Calculated properties

## AcIn$_2$RbBr$_6$ (R3, No. 146)
DFT-HSE06 results
calculated least direct gap: 4.10 eV
calculated band gap with spin-orbit coupling: 3.84 eV
calculated least direct gap with spin-orbit coupling: 4.00 eV

## ScCuRaS$_3$ (Cmcm, No. 63)
DFT-r2SCAN results
calculated least direct gap: 1.24 eV
calculated band gap with spin-orbit coupling: 1.10 eV